Simulation summary

r²SCAN gives tetragonal Ba3Cu2 (P4/mbm, No. 127) an ε_2^inter(3 eV) of 6.2 and an ε_2^inter(5 eV) of 2.5.
r²SCAN predicts that orthorhombic Y2Fe3Ir2B4 (Fmmm, No. 69) has a B 2p electron count per atom (filled states) of 2.6 and a centre of gravity of the occupied B 2p states with respect to the Fermi energy of -3.74 eV.
r²SCAN gives Li3SrNbN3 (R-3) a m_h (∥ ab) of 6.5 m_0 and a hole effective mass along the c axis of 12 m_0.
r²SCAN+U predicts that UNpO4 (R-3m) has a formation energy from the elements of -3.67 eV atom⁻¹.
r²SCAN predicts that tetragonal Ba2Pt4ZnGa3 (P-4m2, No. 115) has an ε_2^inter(0.5 eV) of 51, an ε_2^inter(0.75 eV) of 47, an ε_2^inter(1 eV) of 34, an ε_2^inter(1.25 eV) of 24, an ε_2^inter(1.5 eV) of 17 and an ε_2^inter(2 eV) of 15.
r²SCAN predicts that Sc6PtAs2Se3 (C2/m) has an average QTAIM charge of Sc of 1.66 e, an average QTAIM charge of Pt of -2.07 e, an average QTAIM charge of As of -1.78 e and an average QTAIM charge of Se of -1.43 e.
r²SCAN gives Sr3Ga4Al7 (C2/m) a Ga 4s electron count per atom (filled states) of 1.2, a centre of gravity of the occupied Ga 4s states with respect to the Fermi energy of -6.59 eV, a Ga 4p electron count per atom (filled states) of 2.5, a centre of gravity of the occupied Ga 4p states with respect to the Fermi energy of -2.93 eV, an Al 3p electron count per atom (filled states) of 2.2 and a centre of gravity of the occupied Al 3p states with respect to the Fermi energy of -3.30 eV.
r²SCAN+U+rVV10 gives monoclinic PbMnH2Cl8 (C2/m, No. 12) a principal EFG component V_zz at the Pb site of -22.9 ×10²¹ V/m², an asymmetry parameter η of the Pb EFG tensor of 0.65, a principal EFG component V_zz at the Mn site of -2.87 ×10²¹ V/m², an asymmetry parameter η of the Mn EFG tensor of 0.18, an absolute value of the nuclear quadrupole coupling constant of manganese of 22.9 MHz and a highest-frequency Mn NQR line of 6.83 MHz.